Simulation summary

| crystal | space group | system | theory | remark | result |
|---|---|---|---|---|---|
| monoclinic ZrO2 | P21/c | Cl on O's site next to a vacancy of Zr, charge -3, on the O site with 3 Zr at 2.05 to 2.16 Å, atom: Zr with 6 O at 2.06 to 2.26 Å and 1 Cl at 2.59 Å, 2.6 Å from the defect | r2SCAN ΔSCF | such values missed their lab check, which had only other elements | Zr 3d core-electron binding energy shift (ΔCEBE) relative to the pristine lattice -0.47 eV; initial-state component of the zirconium 3d XPS chemical shift, referenced to the defect-free host -0.39 eV; final-state contribution to the Zr 3d core-level shift relative to the perfect crystal -0.08 eV |
| ordered Hf$_{0.5}$Zr$_{0.5}$O$_2$ | Pc, No. 7 | $\mathrm{F_{O}}$–$\mathrm{F_{O}}$, polar orthorhombic phase, Hf and Zr in alternate (001) planes, charge -2, on the O site with 2 Zr at 2.04 to 2.16 Å and 1 Hf at 2.13 Å and the O site with 2 Zr at 2.03 to 2.16 Å and 1 Hf at 2.13 Å, atom: Zr with 6 O at 2.20 to 2.88 Å and 2 F at 2.20 to 2.31 Å, 2.2 Å from the defect | r2SCAN ΔSCF | such values missed their lab check, which had only other elements | Zr 3d core-electron binding energy shift (ΔCEBE) relative to the pristine lattice -2.64 eV; initial-state component of the zirconium 3d XPS chemical shift, referenced to the defect-free host -1.46 eV; final-state contribution to the Zr 3d core-level shift relative to the perfect crystal -1.18 eV |
| orthorhombic Hf$_{0.5}$Zr$_{0.5}$O$_2$(100)/amorphous SiO$_2$ stack | - | Zr atom (bonded to 6 O at 1.99 to 2.20 Å; 2.4 Å from the defect's centre; 3.8 Å into the orthorhombic Hf0.5Zr0.5O2 from the interface) at an O vacancy (charge +2; 3.0 Å into the orthorhombic Hf0.5Zr0.5O2 from the interface) in a stack | r2SCAN ΔSCF on HSE06 geometries | atoms' shifts narrowly missed their lab check; one small model of the interface; the alloy is an ordered stand-in | Zr 3d chemical shift relative to the same atom in the absence of the defect 0.42 eV |
| amorphous ZrO2 on amorphous Al2O3 | - | Zr atom (bonded to 7 O at 2.05 to 2.39 Å; 4.7 Å into the amorphous ZrO2 from the interface) in a stack | HSE06 ΔSCF | atoms' shifts narrowly missed their lab check; one small model of the interface | ΔE$_B$(Zr 3d) referenced to the average line position inside the a-ZrO$_2$ layer 0.17 eV |
| low quartz (SiO$_2$) | - | $\mathrm{Zr_{Si}}$–$\mathrm{F_{O}}$, charge +1, atom: Zr with 6 O at 1.90 to 2.83 Å, part of the defect | r2SCAN ΔSCF | such values missed their lab check, which had only other elements | Zr 3d XPS chemical shift vs. Zr on the Si site (q = 0) 1.59 eV; Zr 3d BE shift due to initial-state effects, relative to the Zr-on-Si defect at q = 0 1.74 eV; final-state contribution to the Zr 3d core-level shift relative to Zr on the Si site in charge state 0 -0.15 eV |
| amorphous ZrO2 on amorphous SiO2 | - | Zr atom (bonded to 7 O at 2.00 to 2.61 Å; 5.8 Å into the amorphous ZrO2 from the interface) in a stack | r2SCAN ΔSCF on HSE06 geometries | atoms' shifts narrowly missed their lab check; one small model of the interface | ΔE$_B$(Zr 3d) referenced to the average line position inside the a-ZrO$_2$ layer 0.25 eV |
| m-phase ZrO$_2$(010) film between TiN(001) contacts with 5.5 added oxygen atoms per square nanometer | - | Zr atom (bonded to 8 O at 2.07 to 2.50 Å; 4.0 Å from the defect's centre; 3.1 Å into the monoclinic ZrO2(010) from the electrode's outer plane) at C on O's site (0.8 Å outside the electrode's outer plane) in a stack | r2SCAN ΔSCF | atoms' shifts narrowly missed their lab check; one small model of the interface; includes a wider rearrangement of the stack; atoms move off their sites; without the defect, a final state screened by an electron from the metal, up to 1 eV under the poorly screened one; a final state screened by an electron from the metal, up to 1 eV under the poorly screened one | Zr 3d chemical shift relative to the same atom in the absence of the defect 0.15 eV |